DFT results

With r²SCAN+rVV10, we obtain for the band of the wag of H bonded to two Si (mixed with the rock of SiH2 bonded to Ge and Si; wag of SiH2 bonded to Si; one mode per cell) at the reacting site after the step Si2H6(g) → Si2H5* + H* (at the two atoms of one dimer (bare Si and bare Ge)) on clean (2 × 1) Si(001) surface (2.4 nm² surface cell) (remark: not checked against measurements; this method's intensities are noisy on Si and Ge, and weak ones by twofold or more; the product may have lower forms) an infrared intensity I_⊥ (per cell, field perpendicular to the surface plane) of 2.3 km/mol.
Calculations on the band of the C-C stretch of CH bonded to two C (mixed with the bend of CH bonded to two C; skeletal bend at Si bonded to C and three O; the 3rd highest in wavenumber of 4 such; one mode per cell) at the reacting site after the step O-H* + SiPh(OMe)3 → O-SiPh(OMe)2* + MeOH on α-cristobalite SiO2(101) surface with 4.9 single silanol groups per nm² (1.6 nm² surface cell) with DFT-PBEsol (remark: not checked against measurements; the product may have lower forms) yield an infrared intensity I_⊥ (per cell, field perpendicular to the surface plane) of 0.7 km/mol.